ωB97M(2) with measured sublimation enthalpies and rev-vdW-DF2's formation energy of the solid gives the deposition of MoSi2(s) from Mo(C6H6)2(g) and 4 SiH2I2(g), releasing 2 C6H6(g), 2 SiI4(g) and 4 H2(g) (remark: the same calculation in ωB97M-V missed its lab check) an enthalpy change of the reaction at 298 K of -3.03 eV.